transition-state theory on r2SCAN+rVV10 gives the reaction O-H* + Mo(NtBu)2(NMe2)2 → O-Mo(NtBu)2(NMe2)* + HNMe2 (Mo(NtBu)2(NMe2)2 = bis(tert-butylimido)bis(dimethylamido)molybdenum) at a full inhibitor layer of trimethoxy(propyl)silane (bound by Si(nPr)(OMe)3 + H* → SiC5H13O2* + CH4O; 2.8 per nm²) on amorphous SiO2 film surface with an areal OH density of 4.1/nm² (1.45 nm² cell, gas at 10 Pa) (remark: not checked against measurements; from a constrained structure, not a true saddle; one patch of a glass that a learned potential made; the slab has a lower form; with estimated vibrations) a log10 of the frequency factor for reaction of the adsorbed molecule in s⁻¹ at 250 °C of 7.8 and a log10[k(250 °C)/s⁻¹] for the adsorbed precursor state reacting of -39.2.